According to WC, the (001) surface of KGaH2 (Cmcm) (18.0 Å film) has a valence band maximum below the vacuum level of 2.7 eV. According to r²SCAN, the (001) surface of WNiSi (Pnma) (3.5 Å film) has a surface formation energy of 2.5 J m⁻². At the TM level, the (100) surface plane of TiPt$_{5}$ (Cmmm) (5.8 Å film) shows a workfunction of 5.1 eV. At the rev-vdW-DF2 level, S substituting for I (site 2 of 5) in NbI5 (P21/c) (1 in 20) (remark: doubtful: it includes the strain energy of another functional's geometry) shows a ΔE$_{sub}$ of 0.9 eV. At the r²SCAN level, the (001) surface plane of Rb$_{2}$CuCl$_{2}$Br$_{2}$ (Cmce) (7.1 Å film) shows a valence band maximum below the vacuum level of 6.4 eV. According to MACE-MPA-0 (machine-learned potential), Nb$_{4}$Mo$_{3}$Cr (P4/mmm) has a lowest zone-center optical phonon frequency (negative if imaginary) of 55.37 cm-1. According to HSE12, the (101) surface of Ni4CuAl5 (P4/mmm) (8.5 Å film) has a calculated electronic band gap of 0.0 eV. According to HSE, Sc$_{2}$Ti$_{2}$Ge$_{2}$N (I4/mmm) (remark: doubtful: it includes the strain energy of another functional's geometry) has a ΔE$_{f}$ of -1.2 eV atom⁻¹. At the r²SCAN level, AuCu3 (I4/mmm) shows a DOS near E$_{F}$ (about ±0.4 eV) of 0.285 states/eV per atom. At the r²SCAN level, the (100) surface plane of MgTiIrPt (I-4m2) (6.2 Å film) shows a ⟨d$_{NN}$⟩ of 2.627 Å, a geometric slab thickness excluding atomic radii of 4.944 Å and a minimum interatomic distance of 2.566 Å. According to r²SCAN, a Bi-on-Ge substitution in CdSnGeO$_{4}$ (Pmc2$_{1}$) (1 in 4) has a calculated width of the largest electronic gap close to E$_{F}$ of 0.817 eV and a calculated HOMO-LUMO gap of 0.000 eV. At the HSE level, Fe$_{2}$Ir$_{2}$Mn$_{2}$AlGa (P-4m2) shows a DOS near E$_{F}$ (about ±0.4 eV) of 0.327 states/eV per atom, a degree of spin polarisation around E$_{F}$ of -4.54 % and a largest single-site spin moment (m$_{max}$) of 4.209 Bohr magnetons. At the GGA-PBEsol level, Ca$_{3}$Ag$_{3}$AsP$_{2}$ (P-6) shows an isotropic aggregate V$_{S}$ of 2.887 km/s and an elastic-constant Debye temperature T$_{D}$ of 353.6 K. According to HSE, the (100) surface plane of YAu (Cmcm) (7.4 Å film) has a calculated electronic band gap of 0.0 eV. At the PBEsol+U+SOC level, plutonium(III) chloride (P6$_{3}$/m) shows a largest single-site spin moment (m$_{max}$) of 4.693 Bohr magnetons and a highest atom-resolved orbital moment m$_{L}$ in absolute value of 3.649 Bohr magnetons. According to GGA-PBEsol, the (11-20) surface plane of V$_{2}$AlN (P6$_{3}$/mmc) (5.7 Å film) has a DOS near E$_{F}$ (about ±0.2 eV) of 0.969 states/eV per atom. According to r2SCAN+SOC, neutral antisite Ca on the Ga sublattice in BaCaPt$_{2}$Ga$_{2}$ (P-3m1) (24-atom cell, from the pure elements) has an E$_{form}$ of 1.0 eV. At the LDA level, a vanadium-on-Ti substitution in TiCu$_{2}$Al (Fm-3m) (25% V) (remark: doubtful) shows a total spin moment m$_{s}$ of the cell of 0.631 Bohr magnetons. At the HSE level, the (100) surface plane of MnNi$_{2}$Zn (I4/mmm) (5.6 Å film) (remark: doubtful) shows a workfunction of 4.3 eV. According to r²SCAN, a neutral Te vacancy in a sheet of zirconium monotelluride (36-atom cell) has a workfunction of 3.7 eV. At the GGA-PBEsol level, the (100) surface plane of DyRuAsO (P4/nmm) (4.0 Å film) (remark: doubtful: the result may have an error that comes from the set-up or the analysis) shows a largest single-site spin moment (m$_{max}$) of 4.701 Bohr magnetons. At the r2SCAN+rVV10 level, BaGa2Ge2 (P-3m1) shows a DOS near E$_{F}$ (about ±0.2 eV) of 0.182 states/eV per atom. According to HSE, HfTa$_{5}$C$_{6}$ (C2/m) has a DOS near E$_{F}$ (about ±0.4 eV) of 0.229 states/eV per atom. At the HSE level, CoCu$_{6}$ (R-3) shows an average volume per atom of 12 Å³ per atom. At the HSE level, a (100) film of CsHSe (about 10 Å thick (on the ordered crystal's own axes), with Tl for the outermost Cs) shows a conduction band minimum below the vacuum level of 2.4 eV. At the PET-MAD-S 1.6 (machine-learned potential) level, the (010) surface plane of La$_{3}$PtCu (C2/m) (4.0 Å film) shows a surface formation energy of 0.9 J m⁻². According to GGA-PBEsol, the (100) surface plane of ordered Mg$_{0.75}$Zn$_{0.25}$O (P4/nmm) (7.5 Å film) has a conduction band minimum below the vacuum level of 3.3 eV. At the LDA+SOC level, the (100) surface plane of CaFe$_{2}$SiP (I4mm) (3.9 Å film) shows a DOS near E$_{F}$ (about ±0.2 eV) of 1.012 states/eV per atom, a largest single-site spin moment (m$_{max}$) of 1.472 Bohr magnetons and a highest atom-resolved orbital moment m$_{L}$ in absolute value of 0.049 Bohr magnetons. At the rVV10 level, a P-on-N substitution (3-fold site) in hexagonal ditungsten trinitride (1 in 24) shows a ΔE$_{sub}$ of -0.2 eV. According to LDA, rock-salt columbium carbide has a DOS near E$_{F}$ (about ±0.4 eV) of 0.358 states/eV per atom. At the GGA-PBEsol level, RbNiC$_{2}$N$_{2}$Cl (I4/mmm) shows a largest single-site spin moment (m$_{max}$) of 1.467 Bohr magnetons. According to HSE, the (11-20) surface of MgPbSnSe3 (P3m1) (8.3 Å film) has a calculated electronic band gap of 1.9 eV.